compound	system	theory	remark	result
gas-phase reaction BCl2(NHEt) → BHCl2 + HN=CHMe	-	PBE0-D3(BJ)	not checked against measurements	one-step enthalpic barrier at 298 K 235.1 kJ/mol; entropy of activation at 298 K and 1 bar (one step) -9 J/(mol K)
gas-phase reaction Mg(tBu)2 → MgH(tBu) + Me2C=CH2	-	PBE0-D3(BJ)	not checked against measurements	one-step enthalpic barrier at 298 K 126.2 kJ/mol; entropy of activation at 298 K and 1 bar (one step) 14 J/(mol K)
the gas-phase reaction As(NiPr2)3 → AsH(NiPr2)2 + iPrN=CMe2	-	ωB97M-V//PBE0-D3(BJ)	not checked against measurements	one-step enthalpic barrier at 298 K 273.2 kJ/mol; GTS − G_reactants at 298 K and 1 bar, single step 270 kJ/mol; GTS − G_reactants at 500 K and 1 bar, single step 269 kJ/mol; GTS − G_reactants at 700 K and 1 bar, single step 268 kJ/mol
gas-phase reaction TeF2 + NH3 → TeF(NH2) + HF	-	r2SCAN-D4//PBE0-D3(BJ)	not checked against measurements; the barrier from the reactants' complex may be much higher	one-step enthalpic barrier at 298 K, measured from the isolated reactants 45.5 kJ/mol
the gas-phase reaction Ti(C5Me5)(OMe)3 + NH3 → Ti(NH2)(OMe)3 + C5Me5H	-	ωB97M(2)//PBE0-D3(BJ)	not checked against measurements; the barrier from the reactants' complex may be much higher	one-step enthalpic barrier at 298 K, measured from the isolated reactants 177.5 kJ/mol
gas-phase reaction Sb(iBu)3 → SbH(iBu)2 + Me2C=CH2	-	ωB97M(2)//PBE0-D3(BJ)	not checked against measurements	one-step enthalpic barrier at 298 K 261.5 kJ/mol
gas-phase reaction cyclo[C(CH2CH3)(SiH3)CHCHCHCH] → cyclo[C(CHCH3)CHCHCHCH] + SiH4	-	CCSD(T)//PBE0-D3(BJ)	the same calculation in ωB97M-V missed its lab check on main-group barriers	enthalpy barrier at 298 K for one step 289.3 kJ/mol
the gas-phase reaction SiI3OCH(CH2N(CH3)2)(CH3) → CH3N(CH3)CH2CHCH2 + SiI3OH	-	ωB97M-V//PBE0-D3(BJ)	this method missed its lab check on main-group barriers	enthalpy barrier at 298 K for one step 217.7 kJ/mol
gas-phase reaction Si(CH3)3(NHSi(CH3)3) + SiH(OSiH3)3 → SiH(CH3)3 + Si(CH3)3(NHSi(OSiH3)3)	second reactant: a molecular model of a hydride; surface modeled: silica	r2SCAN-D4//ωB97X-D3(BJ)	not checked against measurements	298 K activation enthalpy for the singlet channel measured from the separated-reactant asymptote 120.7 kJ/mol
gas-phase silylation reaction Al(CH3)2Cl + SiHCl3 → Al(SiCl3)(CH3)2 + HCl	-	r2SCAN-D4//ωB97X-D3(BJ)	not checked against measurements; the saddle lies below the separated products	298 K activation enthalpy for the singlet channel measured from the separated-reactant asymptote 135.3 kJ/mol
gas-phase reaction AlH(CH3)F → Al(CH2)F + H2	-	optB88-vdW//PBE0-D3(BJ)	the same calculation in ωB97M-V missed its lab check on main-group barriers	enthalpy barrier at 298 K for one step 285.5 kJ/mol
gas-phase reaction Se(vinyl)2 → SeH(vinyl) + C2H2	-	ωB97M-V	not checked against measurements	one-step enthalpic barrier at 298 K 331.3 kJ/mol; GTS − G_reactants at 298 K and 1 bar, single step 328 kJ/mol; GTS − G_reactants at 500 K and 1 bar, single step 326 kJ/mol; GTS − G_reactants at 700 K and 1 bar, single step 324 kJ/mol; entropy of activation at 298 K and 1 bar (one step) 11 J/(mol K)
gas-phase reaction Al(iBu)3 + HF → Al(iBu)2F + isobutane	-	CCSD(T)//PBE0-D3(BJ)	not checked against measurements; the reactants first form a complex; the barrier from the reactants' complex may be much higher	one-step enthalpic barrier at 298 K, measured from the isolated reactants -20.1 kJ/mol
gas-phase reaction Si(NCO)4 + HF → SiF(NCO)3 + HNCO	-	r2SCAN-D4//PBE0-D3(BJ)	not checked against measurements; the barrier from the reactants' complex may be much higher	one-step enthalpic barrier at 298 K, measured from the isolated reactants 80.9 kJ/mol
gas-phase reaction Nb(NtBu)(NEt2)3 + HF → Nb(NtBu)F(NEt2)2 + HNEt2	-	ωB97M-V//PBE0-D3(BJ)	not checked against measurements; the reactants first form a complex; the barrier from the reactants' complex may be much higher	one-step enthalpic barrier at 298 K, measured from the isolated reactants -38.8 kJ/mol; one-step Gibbs activation energy at 298 K and 1 bar with respect to the free reactants 8 kJ/mol; one-step Gibbs activation energy at 500 K and 1 bar with respect to the free reactants 40 kJ/mol; one-step Gibbs activation energy at 700 K and 1 bar with respect to the free reactants 72 kJ/mol
gas-phase protolysis Rh(C2H4)2Cp + N2H4 → Rh(NH2NH)(C2H4)2 + CpH	-	PW6B95-D3(BJ)//ωB97X-D3(BJ)	the same calculation in ωB97M-V missed its lab check on activation energies	298 K activation enthalpy for the singlet channel measured from the separated-reactant asymptote 138.2 kJ/mol